Compound & Symmetry & System & Functional & ρ$_{0λ}$ along c [10⁻¹⁶ Ω m²] \\
\hline
tetragonal O2 Sb1 Sc2 & I4/mmm & - & r2SCAN & 2970 \\
tetragonal Cd1 Cu3 Pd2 & P4/mmm & - & r2SCAN & 13.44 \\
tetragonal Cu1 Nb5 & P4/mmm & - & r2SCAN & 11.84 \\
tetragonal Ag1 Ru1 Ti1 Y1 & P4mm & - & r2SCAN & 13.45 \\
tetragonal Ru1 Y2 Zn2 & I4/mmm & with the lattice vectors of Sc$_2$RuZn$_2$ & r2SCAN & 9.443 \\
hexagonal Sb1 Sr1 Zn1 & P6$_3$/mmc & - & r2SCAN & 37.51 \\
hexagonal B4 Ti1 Zr1 & P6/mmm & (1,1) superlattice & r2SCAN & 29.65 \\
CuInSn & P42/mmc & - & PBEsol & 10.62 \\
Zr2RuN3 & P-3m1 & on the lattice of Zr2NbN3 & PBEsol & 10.16 \\
tetragonal Ge1 Mo1 Si1 & I4mm & - & r2SCAN & 55.95 \\
tetragonal Ag1 Ca3 Mg2 & P4/mmm & - & r2SCAN & 12.35 \\
rhombohedral Ag1 Pd1 Sn1 & R$\bar{3}$m & - & PBEsol & 17.91 \\